Simulation summary

formula, symmetry, method, result
hexagonal scandium palladium zinc silicide (Sc3Pd2Zn3Si), P-62m, PET-OMAD-S (machine-learned potential), shear modulus (Hill average) 35.28 GPa; Young's modulus (Hill average) 94.77 GPa; elastic constant C11 165.1 GPa; elastic constant C12 66.53 GPa; elastic constant C13 93.57 GPa; elastic constant C33 98.28 GPa
trigonal cesium lead bismuth fluoride (CsPbBiF6), P312, DFT-PBEsol, shear modulus (Hill average) 6.35 GPa; Young's modulus (Hill average) 17.12 GPa; elastic constant C11 41.02 GPa; elastic constant C12 29.86 GPa; elastic constant C13 13.15 GPa
tetragonal intermetallic Ni2CuAl, I4/mmm, PET-OMat-S (machine-learned potential), shear modulus (Hill average) 75.37 GPa; Young's modulus (Hill average) 196.6 GPa; elastic constant C11 247.5 GPa; elastic constant C12 107.7 GPa; elastic constant C13 147.3 GPa; elastic constant C33 206.0 GPa
orthorhombic zinc cadmium telluride (ZnCd2Te3), Cmc2_1, PET-MAD-S 1.6+D3(BJ) (machine-learned potential), shear modulus (Hill average) 15.17 GPa; Young's modulus (Hill average) 40.71 GPa; highest zone-centre vibration of the computed cell 180.1 cm⁻¹; energy of mixing from ZnTe and CdTe in the P63mc structure 1.570 meV/atom; Poisson's ratio (Hill average) 0.342; longitudinal speed of sound in a polycrystal 3.302 km/s
hexagonal InBaBO3F2, P6_3/m, PET-MAD-S 1.6+D3(BJ) (machine-learned potential), shear modulus (Hill average) 36.45 GPa; Young's modulus (Hill average) 94.02 GPa; elastic constant C11 145.9 GPa; elastic constant C12 83.86 GPa; elastic constant C13 34.09 GPa; elastic constant C33 103.3 GPa
tetragonal Sr2Ge3Al5, P-4m2, PET-MAD-S 1.6 (machine-learned potential), shear modulus (Hill average) 21.50 GPa; Young's modulus (Hill average) 57.28 GPa; elastic constant C11 77.01 GPa; elastic constant C12 46.56 GPa; elastic constant C13 44.66 GPa; elastic constant C33 87.05 GPa
tetragonal intermetallic WNi3Cu2, P4/mmm, PET-OMat-S (machine-learned potential), shear modulus (Hill average) 75.91 GPa; Young's modulus (Hill average) 200.8 GPa; elastic constant C11 290.8 GPa; elastic constant C12 125.0 GPa; elastic constant C13 164.2 GPa; elastic constant C33 216.1 GPa
monoclinic Zn2Be2Te3S, Pm, SevenNet-l3i5+D3(BJ) (machine-learned potential), shear modulus (Hill average) 23.68 GPa; Young's modulus (Hill average) 61.77 GPa; highest zone-centre vibration of the computed cell 473.2 cm⁻¹; energy of mixing from BeZnTe2 and BeZnS2 in the Pmn21 structure 56.61 meV/atom; Poisson's ratio (Hill average) 0.304; longitudinal speed of sound in a polycrystal 4.045 km/s